optB88-vdW on rev-vdW-DF2 geometries predicts that an ordered monolayer of the alkyne C14H26 (R-C≡CH → RCC* + ½ H2, R = dodecyl) on pristine (111) facet of Pt (remark: not checked against measurements; a small difference, which magnifies errors) has a reaction energy per additional molecule as coverage goes from 3.75 to 4.28 nm⁻² (negative if favourable) of -1.7 eV and a reaction energy per additional molecule as coverage goes from 4.28 to 5.00 nm⁻² (negative if favourable) of -2.7 eV.
optB88-vdW on rev-vdW-DF2 geometries predicts that an ordered monolayer of the carboxylic acid C13H26O2 (R-COOH → RCOO* + H*, R = dodecyl, H* on a surface anion) on bare rutile TiO2(110) (remark: not checked against measurements; sensitive to the slab's thickness; a small difference, which magnifies errors; at one density or more, not every molecule is bonded to the surface; at one density or more, protons moved, so the layer isn't quite the equation's product) has a reaction energy per additional molecule as coverage goes from 3.49 to 5.23 nm⁻² (negative if favourable) of -2.3 eV.
BEEF-vdW on rev-vdW-DF2 geometries predicts that an ordered monolayer of the thiol C11H24S (R-SH → RS* + ½ H2, R = undecyl) on pristine (110) facet of Ta (remark: not checked against measurements; a small difference, which magnifies errors) has a reaction energy per additional molecule as coverage goes from 3.72 to 4.35 nm⁻² (negative if favourable) of -3.2 eV and a reaction energy per additional molecule as coverage goes from 4.35 to 5.21 nm⁻² (negative if favourable) of -1.0 eV.
BEEF-vdW on rev-vdW-DF2 geometries gives an ordered monolayer of the carboxylic acid C11H5F17O2 (R-COOH → RCOO* + ½ H2, R = 1H,1H,2H,2H-perfluorodecyl) on pristine (0001) facet of Ti (remark: not checked against measurements; r2SCAN+rVV10's magnetism here may be an artefact; a small difference, which magnifies errors; at one density or more, a carboxylate has bent over, and binds through its carbon too; at one density or more, without spin, though the layer may be magnetic) a reaction energy per additional molecule as coverage goes from 2.25 to 2.69 nm⁻² (negative if favourable) of -5.3 eV and a reaction energy per additional molecule as coverage goes from 2.69 to 3.37 nm⁻² (negative if favourable) of -5.4 eV.
r2SCAN+rVV10 on rev-vdW-DF2 geometries predicts that an ordered monolayer of the phosphonic acid C2H7O3P (R-PO(OH)2 → RPO3H* + ½ H2, R = ethyl) on pristine (111) facet of Ag (remark: not checked against measurements; a small difference, which magnifies errors) has a reaction energy per additional molecule as coverage goes from 3.47 to 3.97 nm⁻² (negative if favourable) of -1.9 eV and a reaction energy per additional molecule as coverage goes from 3.97 to 4.63 nm⁻² (negative if favourable) of -0.9 eV.
BEEF-vdW on rev-vdW-DF2 geometries gives an ordered monolayer of the amine C6H7N (R-NH2 → RNH2*, R = phenyl) on bare α-Al2O3(1-102) (remark: not checked against measurements; a small difference, which magnifies errors) a reaction energy per additional molecule as coverage goes from 2.74 to 4.11 nm⁻² (negative if favourable) of -1.2 eV.
rev-vdW-DF2 predicts that an ordered monolayer of the thiol C12H10S (R-SH → RS* + H*, R = biphenyl-4-yl, H* on a surface anion) on bare (10-10)-oriented GaN surface (remark: not checked against measurements; a small difference, which magnifies errors) has a reaction energy per additional molecule as coverage goes from 2.43 to 3.04 nm⁻² (negative if favourable) of -3.2 eV and a reaction energy per additional molecule as coverage goes from 3.04 to 4.06 nm⁻² (negative if favourable) of -3.2 eV.
rev-vdW-DF2 gives an ordered monolayer of the silanetriol C18H40O3Si (O-H* + R-Si(OH)3 → O-Si(OH)2R* + H2O, R = octadecyl) on Si(111), with one OH on each top Si atom (remark: not checked against measurements; the silanes aren't cross-linked; a small difference, which magnifies errors) a reaction energy per additional molecule as coverage goes from 3.13 to 3.91 nm⁻² (negative if favourable) of -1.4 eV.
BEEF-vdW on rev-vdW-DF2 geometries gives an ordered monolayer of the thiol C6HF5S (R-SH → RS* + H*, R = pentafluorophenyl, H* on a surface anion) on bare rutile SnO2(110) (remark: not checked against measurements; sensitive to the slab's thickness; a small difference, which magnifies errors) a reaction energy per additional molecule as coverage goes from 1.86 to 2.33 nm⁻² (negative if favourable) of -1.7 eV and a reaction energy per additional molecule as coverage goes from 2.33 to 3.11 nm⁻² (negative if favourable) of -0.9 eV.
optB88-vdW on rev-vdW-DF2 geometries gives an ordered monolayer of C6H6O (R-OH → RO* + H*, R = phenyl, H* on a surface anion) on bare MgO(100) (remark: not checked against measurements; a small difference, which magnifies errors; at one density or more, protons moved, so the layer isn't quite the equation's product) a reaction energy per additional molecule as coverage goes from 3.25 to 3.79 nm⁻² (negative if favourable) of -1.2 eV and a reaction energy per additional molecule as coverage goes from 3.79 to 4.55 nm⁻² (negative if favourable) of -0.7 eV.
optB88-vdW on rev-vdW-DF2 geometries gives an ordered monolayer of the alkyne C10H18 (R-C≡CH → RCC* + ½ H2, R = octyl) on pristine (111) facet of Ir (remark: not checked against measurements; a thicker slab probably binds a little more strongly; a small difference, which magnifies errors) a reaction energy per additional molecule as coverage goes from 3.93 to 4.49 nm⁻² (negative if favourable) of -2.1 eV and a reaction energy per additional molecule as coverage goes from 4.49 to 5.24 nm⁻² (negative if favourable) of -0.8 eV.
BEEF-vdW on rev-vdW-DF2 geometries predicts that an ordered monolayer of the carboxylic acid C19H38O2 (R-COOH → RCOO* + H*, R = octadecyl, H* on a surface anion) on bare AlN(10-10) (remark: not checked against measurements; a small difference, which magnifies errors) has a reaction energy per additional molecule as coverage goes from 2.59 to 3.24 nm⁻² (negative if favourable) of -5.8 eV and a reaction energy per additional molecule as coverage goes from 3.24 to 4.32 nm⁻² (negative if favourable) of -3.6 eV.
rev-vdW-DF2 predicts that an ordered monolayer of the amine C6H7N (R-NH2 → RNH2*, R = phenyl) on bare (110)-oriented RuO2 surface (remark: not checked against measurements; r2SCAN+rVV10's magnetism here may be an artefact; a small difference, which magnifies errors; at one density or more, without spin, though the layer may be magnetic) has a reaction energy per additional molecule as coverage goes from 2.55 to 3.40 nm⁻² (negative if favourable) of -1.4 eV and a reaction energy per additional molecule as coverage goes from 3.40 to 5.10 nm⁻² (negative if favourable) of -0.2 eV.
BEEF-vdW on rev-vdW-DF2 geometries predicts that an ordered monolayer of the amine C12H27N (R-NH2 → RNH2*, R = dodecyl) on bare (110)-oriented NiAl surface (remark: not checked against measurements; a small difference, which magnifies errors) has a reaction energy per additional molecule as coverage goes from 3.46 to 4.33 nm⁻² (negative if favourable) of -1.7 eV.
BEEF-vdW on rev-vdW-DF2 geometries gives an ordered monolayer of the carboxylic acid C11H5F17O2 (R-COOH → RCOO* + H*, R = 1H,1H,2H,2H-perfluorodecyl, H* on a surface anion) on bare tetragonal SrTiO3(001), TiO2-ended (remark: not checked against measurements; a small difference, which magnifies errors) a reaction energy per additional molecule as coverage goes from 1.65 to 2.20 nm⁻² (negative if favourable) of -1.9 eV and a reaction energy per additional molecule as coverage goes from 2.20 to 3.30 nm⁻² (negative if favourable) of -3.0 eV.
optB88-vdW on rev-vdW-DF2 geometries gives an ordered monolayer of the thiol C6HF5S (R-SH → RS* + ½ H2, R = pentafluorophenyl) on pristine (0001) facet of Ru (remark: not checked against measurements; a small difference, which magnifies errors; at one density or more, a ring has leant over, and binds through its carbons) a reaction energy per additional molecule as coverage goes from 2.65 to 3.17 nm⁻² (negative if favourable) of -2.1 eV and a reaction energy per additional molecule as coverage goes from 3.17 to 3.97 nm⁻² (negative if favourable) of -1.8 eV.
r2SCAN+rVV10 on rev-vdW-DF2 geometries predicts that an ordered monolayer of the alcohol C10H5F17O (R-OH → RO* + H*, R = 1H,1H,2H,2H-perfluorodecyl, H* on a surface anion) on adsorbate-free monoclinic HfO2(001) surface (remark: not checked against measurements; the surface may rebuild to a lower form; a small difference, which magnifies errors) has a reaction energy per additional molecule as coverage goes from 2.53 to 3.79 nm⁻² (negative if favourable) of -2.7 eV.
rev-vdW-DF2 predicts that an ordered monolayer of the carboxylic acid C12H22O2 (R-COOH → RCOO* + ½ H2, R = undec-10-enyl) on bare (110)-oriented RuAl surface (remark: not checked against measurements; r2SCAN+rVV10's magnetism here may be an artefact; a small difference, which magnifies errors) has a reaction energy per additional molecule as coverage goes from 3.19 to 3.99 nm⁻² (negative if favourable) of -2.6 eV and a reaction energy per additional molecule as coverage goes from 3.99 to 5.32 nm⁻² (negative if favourable) of -2.3 eV.
optB88-vdW on rev-vdW-DF2 geometries predicts that an ordered monolayer of the thiol C11H25NS (R-SH → RS* + H*, R = 11-aminoundecyl, H* on a surface anion) on adsorbate-free monoclinic ZrO2(-111) surface (remark: not checked against measurements; a small difference, which magnifies errors; at one density or more, protons moved, so the layer isn't quite the equation's product) has a reaction energy per additional molecule as coverage goes from 2.25 to 4.51 nm⁻² (negative if favourable) of -2.2 eV.
rev-vdW-DF2 predicts that an ordered monolayer of the thiol C8H18S (R-SH → RS* + H*, R = octyl, H* on a surface anion) on bare β-Ga2O3(010) (remark: not checked against measurements; the uncoated surface has a lower, rebuilt form; a small difference, which magnifies errors) has a reaction energy per additional molecule as coverage goes from 1.46 to 2.91 nm⁻² (negative if favourable) of -2.2 eV and a reaction energy per additional molecule as coverage goes from 2.91 to 4.37 nm⁻² (negative if favourable) of -1.8 eV.
r2SCAN+rVV10 on rev-vdW-DF2 geometries predicts that an ordered monolayer of the thiol C6HF5S (R-SH → RS* + ½ H2, R = pentafluorophenyl) on pristine (111) facet of Al (remark: not checked against measurements; a thicker slab binds a little more weakly; a small difference, which magnifies errors) has a reaction energy per additional molecule as coverage goes from 2.90 to 3.63 nm⁻² (negative if favourable) of -1.6 eV and a reaction energy per additional molecule as coverage goes from 3.63 to 4.15 nm⁻² (negative if favourable) of -0.6 eV.